DFT results

r2SCAN+rVV10 gives one He atom in amorphous GeO2 (at one cell's lowest site, centred 3.1 Å from the nearest atom of the undisturbed glass, closest contact He to O 3.09 Å, at rest) (remark: a learned potential made the glass) a Bader charge of He of -0.01 e, a largest displacement of an atom of the glass of 0.02 Å and a strain energy of the glass of 0.00 eV.
r2SCAN predicts that the bound He–vacancy pair, with the vacancy on the Ti site, in pentatitanium trisilicide (Ti5Si3) in P63/mcm (the lowest of the inequivalent Ti sites, He next to 8 Ti and 6 Si) has a Bader charge of He of -0.11 e and a Bader volume of He of 5.3 Å³.
r2SCAN+rVV10 predicts that one He atom in Sc2O3 in the amorphous state (at one cell's bottleneck, in a ring of 5 Sc and 5 O atoms, centred 1.62 Å from the nearest atom of the undisturbed glass, closest contact He to O 2.03 Å, at the transition state) (remark: a learned potential made the glass; bonds of the glass change) has a Bader charge of He of -0.05 e, a largest displacement of an atom of the glass of 0.53 Å and a strain energy of the glass of 0.66 eV.
r2SCAN+rVV10 predicts that one He atom in amorphous SnO2 (at one cell's lowest site, centred 1.9 Å from the nearest atom of the undisturbed glass, closest contact He to O 2.27 Å, at rest) (remark: a learned potential made the glass) has a Bader charge of He of -0.03 e, a largest displacement of an atom of the glass of 0.41 Å and a strain energy of the glass of 0.14 eV.
r2SCAN predicts that one helium atom introduced into the amorphous Ta36Si14N50 structure (in one cell, at the highest saddle of the easiest endless path, with nearby atoms Ta 1.84, Si 2.06, N 2.17 Å away) (remark: a learned potential made the glass) has a Bader charge of He of -0.08 e, a rough partial volume of He of 9.4 Å³ and a largest displacement of a host atom (one of Si) of 1.09 Å.
r2SCAN predicts that the bound He–vacancy pair, with the vacancy on the Ti site, in AlTiN2 in I41/amd (He next to 6 N, one Al atom moved from its own site to a site of Ti) has a Bader charge of He of -0.06 e and a Bader volume of He of 4.7 Å³.
r2SCAN predicts that a helium interstitial in tungsten mononitride (WN) in Pm-3m (most stable site, He next to 6 N) has a Bader charge of He of -0.06 e and a Bader volume of He of 4.0 Å³.